Within r2SCAN meta-GGA, lattice diffusion of H in Ir (remark: this method missed its lab check) is found to have a H interstitial migration energy barrier of 0.30 eV.
H diffusion in fcc Cu (bulk) was studied in RPBE (remark: the same calculation in r2SCAN missed its lab check), where its H interstitial migration energy barrier equals 0.31 eV.
Within r2SCAN meta-GGA, H diffusion along the coincidence interface of Mo(110) with TiN(001) (12:10 lattice match, 26.2° rotation, strains of -1.9% and -4.1% in TiN) (remark: this method missed its lab check; an idealized interface) is found to have a H interstitial migration barrier along [-111] of 0.57 eV and a H interstitial migration barrier along [1-12] of 0.57 eV.
Within r2SCAN meta-GGA, H diffusion along the coincidence-site-lattice interface between Mo(110) and β-Si3N4(0001) (15:2 lattice match, 19.5° rotation, strains of 3.6% and 1.5% in Si3N4) (remark: this method missed its lab check; an idealized interface) is found to have a H interstitial migration barrier along [-111] of 1.17 eV and a H interstitial migration barrier along [1-12] of 0.87 eV.
H diffusion along the coincidence interface of Cu(111) with Ta-terminated trigonal Ta2N(0001) (matched at 13:9 surface cells, rotated by 13.9°, Ta2N strained by -1.2% and -1.2%) was studied in r2SCAN meta-GGA (remark: this method missed its lab check; an idealized interface), where its H interstitial migration barrier along [-101] equals 0.55 eV and its H interstitial migration barrier along [1-21] equals 0.55 eV.
H diffusing along the Σ11 (113)[1-10] STGB of fcc Au was studied in RPBE (remark: the same calculation in r2SCAN missed its lab check), where its H interstitial migration barrier along [1-10] equals 0.19 eV and its H interstitial migration barrier along [33-2] equals 0.22 eV.